1. the gas-phase dissociative electron attachment e⁻ + Co(NH2)(iPr-amd) → Co(NH2)⁻ + iPr-amd, iPr-amd: N,N'-diisopropylacetamidinato: PBE0-D3(BJ)//ωB97X-D3(BJ) (remark: not checked against measurements) thermochemical threshold energy at 0 K 3.00 eV
2. gas-phase dissociative ionization e⁻ + Fe(CO)4(NMe3) → Fe(CO)4 + NMe3⁺ + 2 e⁻: ωB97M-V//ωB97X-D3(BJ) (remark: not checked against measurements; the double hybrid and the other functionals disagree; a ground state's spin is unsure) thermochemical threshold energy at 0 K 8.75 eV
3. the gas-phase dissociative electron attachment e⁻ + Y(NH2)(NMe2)2 → Y(NMe2)2 + NH2⁻: CCSD(T)//ωB97X-D3(BJ) (remark: not checked against measurements) thermochemical threshold energy at 0 K 3.42 eV
4. gas-phase dissociative electron attachment e⁻ + NbPhF4 → NbF4 + Ph⁻: ωB97M-V//ωB97X-D3(BJ) (remark: not checked against measurements) thermochemical threshold energy at 0 K 1.65 eV
5. gas-phase dissociative electron attachment e⁻ + MoO2H(iPr-amd) → MoO2H + iPr-amd⁻, iPr-amd: N,N'-diisopropylacetamidinato: r2SCAN-D4//ωB97X-D3(BJ) (remark: not checked against measurements) thermochemical threshold energy at 0 K 2.71 eV
6. gas-phase ion-pair formation e⁻ + Ge(iPr)Cl₃ → GeCl₃⁻ + iPr⁺ + e⁻: CCSD(T)//ωB97X-D3(BJ) (remark: not checked against measurements) thermochemical threshold energy at 0 K 6.86 eV
7. gas-phase dissociative ionization e⁻ + Ge(hmds)2 → Ge(hmds)⁺ + hmds + 2 e⁻, hmds: bis(trimethylsilyl)amido: PBE0-D3(BJ)//ωB97X-D3(BJ) (remark: not checked against measurements) thermochemical threshold energy at 0 K 9.13 eV
8. gas-phase ion-pair formation e⁻ + BPhCl2 → BCl2⁺ + Ph⁻ + e⁻: CCSD(T)//ωB97X-D3(BJ) (remark: not checked against measurements) thermochemical threshold energy at 0 K 11.35 eV
9. the gas-phase dissociative electron attachment e⁻ + NbPhCl4 → NbPhCl3 + Cl⁻: PBE0-D3(BJ)//ωB97X-D3(BJ) (remark: not checked against measurements) thermochemical threshold energy at 0 K -0.40 eV
10. the gas-phase dissociative electron attachment e⁻ + SbH2(OSiMe3) → SbH(OSiMe3)⁻ + H: CCSD(T)//ωB97X-D3(BJ) (remark: not checked against measurements) thermochemical threshold energy at 0 K 1.32 eV
11. the gas-phase ion-pair formation e⁻ + Hf(SiH3)(NMe2)3 → Hf(NMe2)3⁺ + SiH3⁻ + e⁻: ωB97M-V//ωB97X-D3(BJ) (remark: not checked against measurements) thermochemical threshold energy at 0 K 6.99 eV
12. gas-phase ion-pair formation e⁻ + TaCl3(OiPr)2 → TaCl2(OiPr)2⁺ + Cl⁻ + e⁻: PBE0-D3(BJ)//ωB97X-D3(BJ) (remark: not checked against measurements) thermochemical threshold energy at 0 K 6.12 eV
13. gas-phase dissociative ionization e⁻ + SeCl(OtBu) → Se(OtBu)⁺ + Cl + 2 e⁻: B2GP-PLYP-D3(BJ)//ωB97X-D3(BJ) (remark: not checked against measurements) thermochemical threshold energy at 0 K 10.67 eV
14. the gas-phase dissociative ionization e⁻ + AlCl2(NMe2) → AlCl2 + NMe2⁺ (rearranged) + 2 e⁻: CCSD(T)//ωB97X-D3(BJ) (remark: not checked against measurements) thermochemical threshold energy at 0 K 9.81 eV
15. the gas-phase ion-pair formation e⁻ + CoI(CO)3 → Co(CO)3⁺ + I⁻ + e⁻: CCSD(T)//ωB97X-D3(BJ) (remark: not checked against measurements; some of this molecule's thresholds have a large triples correction; a ground state's spin is unsure) thermochemical threshold energy at 0 K 6.74 eV
16. gas-phase dissociative electron attachment e⁻ + MgCpPh → MgCp + Ph⁻: PBE0-D3(BJ)//ωB97X-D3(BJ) (remark: not checked against measurements) thermochemical threshold energy at 0 K 2.06 eV
17. gas-phase dissociative ionization e⁻ + W(OMe)3 → W(OMe)2⁺ + OCH3 + 2 e⁻: CCSD(T)//ωB97X-D3(BJ) (remark: not checked against measurements) thermochemical threshold energy at 0 K 10.16 eV
18. gas-phase ion-pair formation e⁻ + PtCl2(tmeda) → PtCl2⁻ + tmeda⁺ + e⁻, tmeda: tetramethylethylenediamine: B2GP-PLYP-D3(BJ)//ωB97X-D3(BJ) (remark: not checked against measurements) thermochemical threshold energy at 0 K 7.07 eV
19. the gas-phase dissociative electron attachment e⁻ + SeMePh → SeMe + Ph⁻: r2SCAN-D4//ωB97X-D3(BJ) (remark: not checked against measurements) thermochemical threshold energy at 0 K 2.13 eV
20. the gas-phase ion-pair formation e⁻ + PtMe2(PMe3) → PtMe2⁻ + PMe3⁺ + e⁻: ωB97M-V//ωB97X-D3(BJ) (remark: not checked against measurements) thermochemical threshold energy at 0 K 8.58 eV
21. gas-phase dissociative electron attachment e⁻ + NbF5(NMe3) → NbF4(NMe3)⁻ + F: r2SCAN-D4//ωB97X-D3(BJ) (remark: not checked against measurements) thermochemical threshold energy at 0 K 5.17 eV
22. gas-phase ion-pair formation e⁻ + SiH2(SMe) → SiH2⁻ + SMe⁺ (rearranged) + e⁻: r2SCAN-D4//ωB97X-D3(BJ) (remark: not checked against measurements) thermochemical threshold energy at 0 K 9.61 eV
23. gas-phase dissociative ionization e⁻ + Pt(CO)2(PMe3) → Pt(CO)(PMe3) + CO⁺ + 2 e⁻: ωB97M-V//ωB97X-D3(BJ) (remark: not checked against measurements) thermochemical threshold energy at 0 K 15.14 eV
24. the gas-phase dissociative electron attachment e⁻ + Co(CO)(NO)(thf) → Co(NO)(thf)⁻ (as loosely held pieces) + CO, thf: tetrahydrofuran: B2GP-PLYP-D3(BJ)//ωB97X-D3(BJ) (remark: not checked against measurements) thermochemical threshold energy at 0 K 1.21 eV
25. the gas-phase dissociative electron attachment e⁻ + InBr3(OMe2) → InBr3⁻ + Me2O: CCSD(T)//ωB97X-D3(BJ) (remark: not checked against measurements) thermochemical threshold energy at 0 K -1.41 eV
26. TaF₃(NiPr₂) + F⁻ channel of DEA to gaseous TaF₄(NiPr₂): r2SCAN-D4//ωB97X-D3(BJ) (remark: not checked against measurements) thermochemical threshold energy at 0 K 2.80 eV
27. gas-phase ion-pair formation e⁻ + WOCl₄(py) → WOCl₃(py)⁺ + Cl⁻ + e⁻, py: pyridine: r2SCAN-D4//ωB97X-D3(BJ) (remark: not checked against measurements) thermochemical threshold energy at 0 K 6.24 eV
28. gas-phase dissociative electron attachment e⁻ + CoCp(SMe2) → Co(SMe2)⁻ (rearranged) + Cp: r2SCAN-D4//ωB97X-D3(BJ) (remark: not checked against measurements) thermochemical threshold energy at 0 K 1.94 eV
29. gas-phase dissociative ionization e⁻ + Mg(SiMe3)Cl → MgCl + SiMe3⁺ + 2 e⁻: CCSD(T)//ωB97X-D3(BJ) (remark: not checked against measurements) thermochemical threshold energy at 0 K 8.74 eV
30. gas-phase ion-pair formation e⁻ + AsMe2(NEtMe) → AsMe2⁻ + NEtMe⁺ (rearranged) + e⁻: ωB97M-V//ωB97X-D3(BJ) (remark: not checked against measurements) thermochemical threshold energy at 0 K 6.93 eV
31. gas-phase ion-pair formation e⁻ + Pt(OH)(acac) → Pt(OH)⁺ + acac⁻ + e⁻, acac: acetylacetonato: PBE0-D3(BJ)//ωB97X-D3(BJ) (remark: not checked against measurements) thermochemical threshold energy at 0 K 9.93 eV
32. gas-phase dissociative electron attachment e⁻ + Mg(SiMe3)Cl → MgCl + SiMe3⁻: r2SCAN-D4//ωB97X-D3(BJ) (remark: not checked against measurements) thermochemical threshold energy at 0 K 1.50 eV